DFT results

With DFT-PBEsol, we obtain for tetragonal Sn₂C (space group I4̄m2, tetragonal) a mean density of states in a window of roughly ±0.2 eV centred on EF of 0.384 states/eV per atom.
Calculations on L12 PtPd3 (space group Pm-3m) with DFT (LDA) yield a mean density of states in a window of roughly ±0.2 eV centred on EF of 1.933 states/eV per atom.
Calculations on ZrGa2Al3 (space group P-4m2) with DFT-r2SCAN yield a mean density of states in a window of roughly ±0.2 eV centred on EF of 0.356 states/eV per atom.
With DFT-HSE06, we obtain for hexagonal Mo₃Rh₂Co (space group P6̄m2, hexagonal) (at 8 GPa) a mean density of states in a window of roughly ±0.2 eV centred on EF of 0.720 states/eV per atom and a spin polarization P close to the Fermi level of -4.88 %.
With TASK, we obtain for VHf2S3Se3 (space group P3m1) (on the lattice of VPt2S3Se3) a mean density of states in a window of roughly ±0.2 eV centred on EF of 0.228 states/eV per atom, a spin polarization P close to the Fermi level of 77.00 % and a maximum site-projected spin moment of 1.764 μ_B.
With TM, we obtain for indium monotelluride-II (-1.2% (111) biaxial strain) a mean density of states in a window of roughly ±0.2 eV centred on EF of 0.463 states/eV per atom, an average vF of 9.832 10⁵ m/s, a strain energy per atom of 1.456 meV per atom and a ⟨σ∥⟩ (tension positive) of -0.679 GPa.
Calculations on cubic RhAgCu₄ (space group F4̄3m, cubic) with optB86b-vdW yield a mean density of states in a window of roughly ±0.2 eV centred on EF of 0.430 states/eV per atom.
With DFT (LDA), we obtain for tetragonal NbCo₂Ni (space group P4/mmm, tetragonal) a mean density of states in a window of roughly ±0.2 eV centred on EF of 0.826 states/eV per atom, an average vF of 2.190 10⁵ m/s, a spin polarization P close to the Fermi level of -35.83 % and a maximum site-projected spin moment of 0.340 μ_B.